DFT results

Formula, Space group, Method, Theoretical bandgap energy [eV]
Hf3SnO8, P-1, HSE06 hybrid DFT, 5.0
orthorhombic Ba2CuS3, "Immm, orthorhombic", r2SCAN meta-GGA, 0.0
orthorhombic ZnAlPS, "Pmm2, orthorhombic", HSE06 hybrid DFT, 2.2
orthorhombic Cs2Ag2ZrSe4, "C222, orthorhombic", HSE06 hybrid DFT, 2.7